First-principles data

Calculations on an O vacancy with added N (charge +1; 0.3 Å into the amorphous InGaZnO4 from the interface; nearest its centre are N at 0.0 Å, O at 1.5 Å and Si at 1.8 Å) in a stack of a-SiO2-coated a-InGaZnO4 with PBEsol on HSE06 geometries (remark: atoms' shifts narrowly missed their lab check; one small model of the interface; includes a wider rearrangement of the stack) yield a defect-induced O 1s BE shift in the initial-state approximation (one atom, 1.5 Å from the defect center) of 1.46 eV, a defect-induced Si 2p BE shift in the initial-state approximation (one atom, 1.8 Å from the defect center) of 0.35 eV, a defect-induced Zn 2p BE shift in the initial-state approximation (one atom, 1.9 Å from the defect center) of 0.60 eV, a defect-induced In 3d BE shift in the initial-state approximation (one atom, 2.3 Å from the defect center) of 0.28 eV, a defect-induced O 1s BE shift in the initial-state approximation (one atom, 2.7 Å from the defect center) of 0.17 eV and a defect-induced Ga 2p BE shift in the initial-state approximation (one atom, 2.7 Å from the defect center) of 0.28 eV.
Calculations on interstitial H (0.9 Å outside the electrode's outer plane that the polarization points away from; nearest its centre are H at 0.0 Å, W at 1.9 Å and W at 1.9 Å) in a stack of W(001)/Hf0.5Zr0.5O2 (orthorhombic)/W(001) + 6.0 O/nm² with PBEsol on r2SCAN geometries (remark: atoms' shifts narrowly missed their lab check; one small model of the interface; the stack has a lower, rebuilt form) yield a defect-induced O 1s BE shift in the initial-state approximation (one atom, 3.4 Å from the defect center) of -0.03 eV, a defect-induced W 4f BE shift in the initial-state approximation (one atom, 3.5 Å from the defect center) of 0.03 eV, an initial-state ΔBE(W 4f) due to the defect (avg. of 3 atoms, 3.6 Å from defect center) of 0.01 eV and a defect-induced O 1s BE shift in the initial-state approximation (one atom, 3.7 Å from the defect center) of 0.01 eV.
With PBEsol on r2SCAN geometries, we obtain for an O vacancy (2.2 Å into the amorphous HfO2 from the electrode's outer plane; nearest its centre are N at 0.1 Å, Hf at 1.9 Å and Hf at 2.1 Å) in a stack of TiN(001)/a-HfO2/TiN(001) stack (remark: atoms' shifts narrowly missed their lab check; one small model of the interface; the stack has a lower, rebuilt form; includes a wider rearrangement of the stack; atoms move off their sites) a defect-induced O 1s BE shift in the initial-state approximation (one atom, 3.1 Å from the defect center) of -0.07 eV, an initial-state ΔBE(O 1s) due to the defect (avg. of 2 atoms, 3.2 Å from defect center) of -0.06 eV, a defect-induced O 1s BE shift in the initial-state approximation (one atom, 3.7 Å from the defect center) of 0.00 eV and a defect-induced Ti 2p BE shift in the initial-state approximation (one atom, 3.7 Å from the defect center) of -0.02 eV.
With PBEsol on HSE06 geometries, we obtain for an O vacancy (charge +2; 2.8 Å into the amorphous Hf0.5Zr0.5O2 from the SiO2/Hf0.5Zr0.5O2 interface nearest the channel's lower face; nearest its centre are O at 0.2 Å, Zr at 2.1 Å and Hf at 2.2 Å) in a stack of Hf0.5Zr0.5O2 on SiO2/Si(001) (remark: atoms' shifts narrowly missed their lab check; one small model of the interface; atoms move off their sites; the defect has rebonded away from its first site) a defect-induced O 1s BE shift in the initial-state approximation (one atom, 3.4 Å from the defect center) of 0.31 eV, a defect-induced O 1s BE shift in the initial-state approximation (one atom, 3.6 Å from the defect center) of 0.19 eV, a defect-induced Hf 4f BE shift in the initial-state approximation (one atom, 3.7 Å from the defect center) of 0.08 eV and a defect-induced O 1s BE shift in the initial-state approximation (one atom, 3.9 Å from the defect center) of 0.06 eV.
With PBEsol on r2SCAN geometries, we obtain for Si on Hf's site (3.0 Å into the amorphous HfO2 from the electrode's outer plane; nearest its centre are Si at 0.0 Å, O at 1.6 Å and O at 1.6 Å) in a stack of amorphous HfO2 between TaN(001) electrodes with 4.8 more O per nm² (remark: atoms' shifts narrowly missed their lab check; one small model of the interface; the stack has a lower, rebuilt form; includes a wider rearrangement of the stack) an initial-state O 1s core-level shift (CLS) in binding energy due to the defect for a single atom at 1.6 Å from its centre (lower in value of 2 inequivalent sites there) of 0.31 eV, an initial-state O 1s BE shift due to the defect for the atom with the higher of 2 distinct values 1.6 Å from its center of 0.37 eV, an initial-state O 1s core-level shift (CLS) in binding energy due to the defect for a single atom at 1.7 Å from its centre (lower in value of 2 inequivalent sites there) of 0.28 eV, an initial-state O 1s BE shift due to the defect for the atom with the higher of 2 distinct values 1.7 Å from its center of 0.48 eV, a defect-induced Hf 4f BE shift in the initial-state approximation (one atom, 2.9 Å from the defect center) of 0.05 eV and a defect-induced N 1s BE shift in the initial-state approximation (one atom, 3.1 Å from the defect center) of 0.05 eV.
With PBEsol on HSE06 geometries, we obtain for an O vacancy with 2 N in place of 2 O beside it (charge +3; spin moment 1 μB; 0.8 Å into the amorphous Al2O3 from the interface; nearest its centre are N at 0.2 Å, N at 1.3 Å and Al at 1.9 Å) in a stack of a-Al2O3-coated a-InGaZn4O7 (remark: atoms' shifts narrowly missed their lab check; one small model of the interface; includes a wider rearrangement of the stack; atoms move off their sites) a defect-induced O 1s BE shift in the initial-state approximation (one atom, 4.0 Å from the defect center) of 1.03 eV.
With PBEsol on HSE06 geometries, we obtain for a Si dangling bond (backed by two Si and one Ge, a centre of the Pb family) (charge -1; 0.7 Å into the Si0.5Ge0.5 from the interface; nearest its centre are Si at 0.0 Å, Si at 2.3 Å and Si at 2.3 Å) in a stack of SiO2/Si0.5Ge0.5(001) system with the in-plane lattice parameter fixed to that of Si (remark: atoms' shifts narrowly missed their lab check; one small model of the interface; the alloy is an ordered stand-in) an initial-state O 1s BE shift due to the defect for the atom with the higher of 2 distinct values 3.5 Å from its center of -0.32 eV, a defect-induced Ge 2p BE shift in the initial-state approximation (one atom, 3.7 Å from the defect center) of -0.33 eV, an initial-state ΔBE(Si 2p) due to the defect (avg. of 2 atoms, 3.7 Å from defect center) of -0.34 eV, a defect-induced O 1s BE shift in the initial-state approximation (one atom, 3.9 Å from the defect center) of -0.34 eV, a defect-induced O 1s BE shift in the initial-state approximation (one atom, 4.0 Å from the defect center) of -0.30 eV and a defect-induced Ge 2p BE shift in the initial-state approximation (one atom, 4.1 Å from the defect center) of -0.35 eV.
With PBEsol on HSE06+D3(BJ) geometries, we obtain for an O vacancy (charge +2; 4.2 Å into the amorphous HfO2 from the interface; nearest its centre are O at 1.1 Å, O at 1.9 Å and Hf at 2.0 Å) in a stack of amorphous HfO2 on monolayer WSe2 (remark: atoms' shifts narrowly missed their lab check; one small model of the interface; atoms move off their sites) an initial-state O 1s core-level shift (CLS) in binding energy due to the defect for a single atom at 3.3 Å from its centre (lower in value of 2 inequivalent sites there) of 0.07 eV, an initial-state O 1s BE shift due to the defect for the atom with the higher of 2 distinct values 3.3 Å from its center of 0.57 eV, a defect-induced O 1s BE shift in the initial-state approximation (one atom, 3.4 Å from the defect center) of 0.36 eV, a defect-induced O 1s BE shift in the initial-state approximation (one atom, 3.6 Å from the defect center) of 0.74 eV and a defect-induced Hf 4f BE shift in the initial-state approximation (one atom, 3.7 Å from the defect center) of 0.18 eV.
Calculations on an O vacancy with added H and F (charge +2; 0.6 Å into the amorphous InGaZnO4 from the interface; nearest its centre are F at 1.1 Å, Al at 1.8 Å and H at 2.1 Å) in a stack of amorphous Al2O3 on amorphous InGaZnO4 with PBEsol on HSE06 geometries (remark: atoms' shifts narrowly missed their lab check; one small model of the interface; includes a wider rearrangement of the stack; an unsure alignment) yield an initial-state O 1s BE shift due to the defect for the atom with the higher of 2 distinct values 2.7 Å from its center of 1.22 eV, a defect-induced Al 2p BE shift in the initial-state approximation (one atom, 2.7 Å from the defect center) of 0.84 eV, a defect-induced O 1s BE shift in the initial-state approximation (one atom, 2.8 Å from the defect center) of 1.44 eV, a defect-induced Zn 2p BE shift in the initial-state approximation (one atom, 3.2 Å from the defect center) of 0.42 eV, a defect-induced O 1s BE shift in the initial-state approximation (one atom, 3.2 Å from the defect center) of 0.57 eV and a defect-induced In 3d BE shift in the initial-state approximation (one atom, 3.3 Å from the defect center) of 0.47 eV.
Calculations on an O vacancy (charge 0; 3.4 Å into the monoclinic HfO2 from the interface; nearest its centre are Hf at 1.9 Å, Hf at 2.0 Å and Hf at 2.1 Å) in a stack of monoclinic-phase (001) HfO2 on top of a-SiO2 with PBEsol on HSE06 geometries (remark: atoms' shifts narrowly missed their lab check; one small model of the interface) yield a defect-induced O 1s BE shift in the initial-state approximation (one atom, 2.8 Å from the defect center) of 0.07 eV, an initial-state ΔBE(O 1s) due to the defect (avg. of 3 atoms, 2.9 Å from defect center) of 0.03 eV, a defect-induced O 1s BE shift in the initial-state approximation (one atom, 3.1 Å from the defect center) of -0.01 eV, a defect-induced O 1s BE shift in the initial-state approximation (one atom, 3.3 Å from the defect center) of 0.01 eV, a defect-induced Hf 4f BE shift in the initial-state approximation (one atom, 3.4 Å from the defect center) of -0.03 eV and a defect-induced O 1s BE shift in the initial-state approximation (one atom, 3.4 Å from the defect center) of -0.02 eV.
Calculations on a Si dangling bond (backed by two Ge and one Si) with added F (charge 0; at the Si0.75Ge0.25/SiO2 interface at the channel's lower face; nearest its centre are F at 0.8 Å, Si at 0.8 Å and Ge at 2.7 Å) in a stack of HfO2/SiO2 gate stack on Si0.75Ge0.25(001) biaxially strained to Si with PBEsol on HSE06 geometries (remark: atoms' shifts narrowly missed their lab check; one small model of the interface; the alloy is an ordered stand-in) yield a defect-induced O 1s BE shift in the initial-state approximation (one atom, 4.2 Å from the defect center) of -0.01 eV and an initial-state ΔBE(Si 2p) due to the defect (avg. of 2 atoms, 4.3 Å from defect center) of 0.04 eV.
Calculations on an N vacancy (charge 0; spin moment 1 μB; 1.3 Å into the GaN from the interface at the Ga face (0001) of GaN; nearest its centre are O at 0.2 Å, Ga at 2.0 Å and Ga at 2.0 Å) in a stack of SiO2/GaN structure with polar interfaces with PBEsol on HSE06 geometries (remark: atoms' shifts narrowly missed their lab check; one small model of the interface; atoms move off their sites) yield a defect-induced O 1s BE shift in the initial-state approximation (one atom, 0.2 Å from the defect center) of 2.44 eV, an initial-state Ga 2p core-level shift (CLS) in binding energy due to the defect for a single atom at 2.0 Å from its centre (lower in value of 2 inequivalent sites there) of -0.22 eV, an initial-state Ga 2p BE shift due to the defect for the atom with the higher of 2 distinct values 2.0 Å from its center of 0.29 eV, an initial-state Ga 2p core-level shift (CLS) in binding energy due to the defect for a single atom at 2.1 Å from its centre (lower in value of 2 inequivalent sites there) of 0.24 eV, an initial-state Ga 2p BE shift due to the defect for the atom with the higher of 2 distinct values 2.1 Å from its center of 0.36 eV and a defect-induced O 1s BE shift in the initial-state approximation (one atom, 2.9 Å from the defect center) of -0.96 eV.
With PBEsol on HSE06 geometries, we obtain for a Si dangling bond (backed by three Si, a centre of the Pb family) with P in place of the Si (charge 0; 0.9 Å into the Si from the interface; nearest its centre are P at 0.0 Å, Si at 2.2 Å and Si at 2.3 Å) in a stack of Si4O5N2/Si(001) (remark: atoms' shifts narrowly missed their lab check; one small model of the interface) an initial-state ΔBE(O 1s) due to the defect (avg. of 2 atoms, 3.8 Å from defect center) of 0.00 eV and a defect-induced O 1s BE shift in the initial-state approximation (one atom, 3.9 Å from the defect center) of 0.02 eV.
With PBEsol on HSE06 geometries, we obtain for In on Si's site with added H (charge 0; 3.2 Å into the Si from the interface; nearest its centre are H at 1.0 Å, In at 1.0 Å and Si at 2.3 Å) in a stack of SiO2/Si(001) (remark: atoms' shifts narrowly missed their lab check; one small model of the interface) a defect-induced O 1s BE shift in the initial-state approximation (one atom, 4.5 Å from the defect center) of 0.16 eV, an initial-state Si 2p core-level shift (CLS) in binding energy due to the defect for a single atom at 4.5 Å from its centre (lower in value of 2 inequivalent sites there) of 0.00 eV and an initial-state Si 2p BE shift due to the defect for the atom with the higher of 2 distinct values 4.5 Å from its center of 0.07 eV.
Calculations on an O vacancy (charge +2; 1.9 Å into the amorphous Al2O3 from the interface; nearest its centre are O at 2.0 Å, Al at 2.2 Å and Al at 2.3 Å) in a stack of a-Al2O3-coated a-InGa3Zn2O8 with PBEsol on HSE06 geometries (remark: atoms' shifts narrowly missed their lab check; one small model of the interface) yield an initial-state O 1s BE shift due to the defect for the atom with the higher of 2 distinct values 2.8 Å from its center of 1.00 eV, an initial-state Al 2p core-level shift (CLS) in binding energy due to the defect for a single atom at 2.8 Å from its centre (lower in value of 2 inequivalent sites there) of 0.63 eV, an initial-state Al 2p BE shift due to the defect for the atom with the higher of 2 distinct values 2.8 Å from its center of 0.73 eV, a defect-induced O 1s BE shift without final-state effects (one atom 2.9 Å from the defect center, 3rd highest signed value of the 3 site types there) of 0.73 eV, a defect-induced initial-state O 1s binding-energy shift for one atom 2.9 Å from the defect center (2nd highest value among 3 site types at that distance) of 0.83 eV and a change in O 1s binding energy on introducing the defect (initial-state model, single-atom value, highest among 3 kinds of site 2.9 Å from the defect centre) of 0.92 eV.
With PBEsol on r2SCAN geometries, we obtain for an O vacancy (1.5 Å outside the electrode's outer plane that the polarization points towards; nearest its centre are N at 0.0 Å, Hf at 2.1 Å and Ti at 2.1 Å) in a stack of o-Hf0.5Zr0.5O2 layer with TiN(111) contacts on both sides and a surplus of 5.6 O atoms per nm² (remark: atoms' shifts narrowly missed their lab check; one small model of the interface; the oxide has a head-to-head domain wall; includes a wider rearrangement of the stack; atoms move off their sites) an initial-state O 1s core-level shift (CLS) in binding energy due to the defect for a single atom at 2.8 Å from its centre (lower in value of 2 inequivalent sites there) of -0.15 eV, an initial-state O 1s BE shift due to the defect for the atom with the higher of 2 distinct values 2.8 Å from its center of -0.02 eV, an initial-state ΔBE(O 1s) due to the defect (avg. of 2 atoms, 3.0 Å from defect center) of -0.01 eV, an initial-state ΔBE(N 1s) due to the defect (avg. of 2 atoms, 3.1 Å from defect center) of -0.05 eV, an initial-state ΔBE(O 1s) due to the defect (avg. of 2 atoms, lower ΔBE of 2 site types 3.2 Å from defect center) of -0.12 eV and an initial-state O 1s BE shift due to the defect for the atom with the higher of 2 distinct values 3.2 Å from its center of 0.02 eV.